Simulation summary

film of Cr (100) on CaGa4O7 (100)
functional: r2SCAN+rVV10
remark: this method failed a lab check: work of separation
work of separation: 2.49 J/m²

MoN (0001) (δ-MoN structure) covered by Tl (0001)
functional: r2SCAN+rVV10
work of separation: 1.45 J/m²
work of adhesion (at most twice the metal's surface energy): 0.94 J/m²
contact angle: 0 degrees
spacing: 1.88 Å

LiYF4 (101) (scheelite structure) covered by Nb (110)
functional: r2SCAN+rVV10
remark: this method failed a lab check: a work of adhesion's change between two substrates
work of separation: 0.71 J/m²
work of adhesion (at most twice the metal's surface energy): 0.71 J/m²
contact angle: 135 degrees

Fm-3m ZrO2(110) on P-4m2 AlGaAs2(100) [zincblende (110)]
functional: r2SCAN+rVV10
work of separation: 1.17 J/m²
shortest distance across: 1.72 Å
interface dipole: -1.66 eV